Simulation summary

crystal & space group & system & method & remark & result \\
\hline
amorphous Ga-Zn mixed oxide with a molar Ga-to-Zn ratio of 1:5 & - & O atom (bonded to 1 Ga and 3 Zn; 3.14 Å from the defect) at interstitial H (charge -1; as H on metal; nearest metals Zn at 1.6 Å, Zn at 1.7 Å, Zn at 2.2 Å, Zn at 2.8 Å and Zn at 3.2 Å) & LAK on r2SCAN geometries & such values missed their lab check; a learned potential made the glass; usually not the lowest form at this charge; includes a lasting rearrangement of the glass & oxygen-17 quadrupolar coupling C_Q 2.62 MHz \\
reaction Ru(C2H5)Cp(CO)2(g) + 5/2 N2H4(g) → Ru(s) + C2H4(g) + 5 HCN(g) + 2 CO(g) + 11/2 H2(g) & - & - & ωB97M(2) with measured sublimation enthalpies & the same calculation in ωB97M-V missed its lab check & reaction enthalpy at 298 K 5.47 eV \\
CaNi₂P₂ & I4/mmm & r2SCAN-relaxed structure & r2SCAN meta-GGA & - & Fermi velocity averaged over the Fermi surface 5.49 ×10⁵ m/s \\
substrate-free HfO₂ film 6 cation layers thick, cut parallel to the (001) plane of the antipolar Pbca crystal & - & hkl relative to a 10.0 Å × 5.2 Å × 5.0 Å cell, unpassivated & one-shot HSE06 on r2SCAN+rVV10 orbitals and geometries & not checked against measurements; the k-mesh can miss a band edge & ionisation potential averaged over the two faces 7.84 eV; electron affinity averaged over both surfaces 2.62 eV; calculated E_gap (counting any surface states) 5.22 eV \\
gas-phase dissociative electron attachment e⁻ + Ru(allyl)Cl(CO) → Ru(allyl)(CO) + Cl⁻ & - & - & r2SCAN-D4//ωB97X-D3(BJ) & not checked against measurements & thermochemical threshold at 0 K 0.59 eV \\
the Ti adatom on Si-terminated C54 TiSi2(111) & - & top atoms shifted to the lowest form found in the cut's own cell, with a the shortest axis and c the longest & RPBE & not checked against measurements & E_f^eff at 300 °C (relative to stoichiometric bulk) 0.72 eV \\
rock-salt MgO supercell with 5 of its 16 Mg atoms replaced by Be & - & stress-free P1 cell, most stable ordering found, pseudocubic frame with a ≤ b ≤ c & DFT-LDA & the same calculation in PBEsol on the r2SCAN+rVV10 structure missed its lab check; the rock-salt cell is probably only metastable & optical relative permittivity parallel to a 3.13; ε∞ along b 3.14; c-axis electronic dielectric constant 3.12 \\
aqueous SiH₃-Cl + H2O reaction (Si–Cl cleavage assisted by HF) & - & associative attack at 1 molar etchant, with 3 more water molecules included explicitly & DLPNO-CCSD(T)/CBS//B3LYP-D4 plus ωB97M-V/SMD solvation & this method missed its lab check & effective activation Gibbs energy at 25 °C (maximum rise above the lowest preceding minimum, reactants included) 45.1 kJ mol⁻¹; log10(k_Eyring/s⁻¹) per bond at 25 °C with 1 mol/L etchant 4.9 \\
oxygen vacancy in 1:1:2 amorphous In-Ga-Zn oxide (In:Ga:Zn cation ratio) & - & mean of the samples & HSE06 (relaxed in HSE06) + transition-state theory with r2SCAN prefactors & a learned potential made the glass; not checked against measurements & common logarithm of the defect's diffusion coefficient in cm² s⁻¹, charge state +2, 100 °C -18.2; common logarithm of the defect's diffusion coefficient in cm² s⁻¹, charge state +2, 200 °C -14.6; common logarithm of the defect's diffusion coefficient in cm² s⁻¹, charge state +2, 300 °C -12.4; common logarithm of the defect's diffusion coefficient in cm² s⁻¹, charge state +2, 400 °C -10.8 \\
BPSG (Si₂₈B₆P₄O₇₅ model, Si:B:P = 14:3:2) & - & reaction P=O + NH3 → P(NH2)-OH of one molecule with one P=O bond, reaction at one representative 1.45 Å bond, the attacked phosphorus lying 1.45, 1.57, 1.57 and 1.60 Å from its four bonded O atoms, the double-bonded oxygen joined to 1 P & r2SCAN+rVV10 & the glass is a bond-switching model; other bonds change too & ZPE correction to the energy of the reactant complex (relative to the isolated molecule and pristine glass) 0.18 eV \\
the gas-phase dissociative ionization e⁻ + GaMe(O2CH) → GaMe + O2CH⁺ (rearranged) + 2 e⁻ & - & - & B2GP-PLYP-D3(BJ)//ωB97X-D3(BJ) & not checked against measurements & thermochemical threshold at 0 K 10.69 eV \\
the aqueous half-reaction [Cu(C3H3NS)(H2O)5]²⁺ + e⁻ ⇌ [Cu(C3H3NS)(H2O)3]⁺ + 2 H2O & - & ligand, in any protonation state: thiazole & PBE0-D3(BJ)/SMD//B3LYP-D4 with no outer waters and a literature proton hydration energy & the same calculation in ωB97M-V/SMD missed its lab check; the method's mean absolute error on like measurements is 0.38 V & standard reduction potential vs. SHE 0.58 V \\